First-principles data

With transition-state theory on r²SCAN+rVV10, we obtain for the reaction O-WF5* + MeNH2 → O-WF4(NHMe)* + HF (co-reactant's ligand exchange; following O-H* + WF6 → O-WF5* + HF; the grafted W is bonded to one O of the surface) on OH-terminated α-cristobalite SiO2(101) with 4.9 OH nm⁻² as single silanols (lateral cell size 1.63 nm²) (remark: this method missed its lab check on barriers; a higher saddle may lie on the way; the products lie above the transition state) a lg(r/s⁻¹) per vacant site for reaction from the gas phase at 100 °C and 1 Torr of 1.2, a lg(r/s⁻¹) per vacant site for reaction from the gas phase at 200 °C and 1 Torr of 1.2, a lg(r/s⁻¹) per vacant site for reaction from the gas phase at 300 °C and 1 Torr of 1.2, a lg(r/s⁻¹) per vacant site for reaction from the gas phase at 400 °C and 1 Torr of 1.2, a decadic logarithm of the unimolecular rate constant (s⁻¹) for reaction of the adsorbed complex at 100 °C of 1.2 and a decadic logarithm of the unimolecular rate constant (s⁻¹) for reaction of the adsorbed complex at 200 °C of 4.0.